Calculated properties

DFT-PBEsol predicts that a neutral S vacancy (V_{S}) in a sheet of Al2 H2 O3 S1 (supercell of 32 atoms) (remark: doubtful) has an electron affinity (EA) of 1.23 eV.
HSE06@PBE predicts that the R-niobium(V) oxide(110) surface (space group C2/m, #12) (11.0 Å thick) has an electron affinity (EA) of 3.56 eV. Experimentally, Nb2O5 (phase not stated) has an electron affinity of 4.33 eV.
DFT-HSE06 predicts that the Cd2 Te3 Zn1(11-20) surface (space group P3m1, #156) (6.7 Å thick) has an electron affinity (EA) of 3.40 eV.
PBE+D3(BJ) predicts that a 2D slab of ordered Hf₀.₅Zr₀.₅Se₂ (space group P2₁/m, #11) (2-layer slab) has an electron affinity (EA) of 5.15 eV.
HSE06@PBE predicts that a 2D slab of Hf2 Se6 Zr1 (space group C2/m, #12) (number of layers: 1) has an electron affinity (EA) of 4.66 eV.
DFT-PBE predicts that a thin (110)-oriented layer of strontium fluoride (SrF₂) (with a thickness of about 8 Å) has an electron affinity (EA) of 0.98 eV.
DFT-PBEsol predicts that the tetragonal zirconium dioxide(100) surface (7.2 Å thick) has an electron affinity (EA) of 2.45 eV. Experiment gives ZrO2 (phase not stated) an electron affinity of 2.5 eV.
DFT-PBE gives a 2D slab of Bi1 Ga1 Se8 Ta2 (space group P2, #3) (2-layer slab) an electron affinity (EA) of 4.81 eV.
DFT-PBEsol gives the As1 Ga4 P2 Sb1(010) surface (space group Cm, #8) (8.0 Å thick) an electron affinity (EA) of 4.12 eV.
DFT-PBE gives the chalcopyrite zinc silicon phosphide(110) surface (space group I-42d, #122) (7.6 Å thick) an electron affinity (EA) of 4.57 eV.
DFT-PBE predicts that the Al2 As1 Ga2 P3(010) surface (space group Cm, #8) (3.9 Å thick) has an electron affinity (EA) of 3.72 eV.
PBE+D3(BJ) predicts that the rock-salt sodium iodide(110) surface (6.8 Å thick) has an electron affinity (EA) of 2.43 eV. When NaI (Fm-3m) is measured, the electron affinity is 1.5 eV.
DFT (LDA) predicts that the chalcopyrite silver aluminum telluride(110) surface (6.6 Å thick) has an electron affinity (EA) of 4.99 eV.
PBE+D3(BJ) predicts that the ordered Al₀.₅Ga₀.₅As(010) surface (space group Cm, #8) (4.0 Å thick) has an electron affinity (EA) of 3.55 eV.
DFT-PBEsol gives the Bi1 In2 P1(11-20) surface (space group R3m, #160) (8.8 Å thick) an electron affinity (EA) of 3.90 eV.
DFT-PBEsol gives the (100) surface of In2Ga3PAs4 (space group I-4m2) (4.1 Å film) an electron affinity (EA) of 3.88 eV.
PW91 predicts that the corundum-type indium(III) sulfide(10-11) surface (5.5 Å thick) has an electron affinity (EA) of 4.76 eV.
PBE0@PBE gives the Al2 As1 Ga1 P2(010) surface (space group Imm2, #44) (7.9 Å thick) (remark: doubtful: the step to a band edge, which was taken from another method's bands, may not hold here) an electron affinity (EA) of 3.61 eV.
rev-vdW-DF2 predicts that a 2D slab of In3 S1 Se2 (space group Cm, #8) (number of layers: 1) (remark: doubtful) has an electron affinity (EA) of 4.79 eV.
r²SCAN+rVV10 gives a 2D slab of indium(I) iodide (InI) (space group Cmcm, #63) (3-layer slab) an electron affinity (EA) of 3.16 eV.
DFT-PBEsol gives the C1 Ge1 Si2(11-20) surface (space group P3m1, #156) (3.4 Å thick) an electron affinity (EA) of 4.34 eV.
DFT-HSE06 predicts that the zinc-blende mercury telluride(110) surface (9.2 Å thick) has an electron affinity (EA) of 4.03 eV. As measured, HgTe (F-43m) has an electron affinity of 5.5 eV.
HSE06@PBE predicts that a 2D slab of ordered SnS₁.₅Se₀.₅ (space group Cm, #8) (number of layers: 1) (remark: doubtful) has an electron affinity (EA) of 4.91 eV.
PBE+D3(BJ) predicts that a 2D slab of scandium(III) telluride (Sc₂Te₃) (space group R-3m, #166) (2-layer slab) has an electron affinity (EA) of 4.84 eV.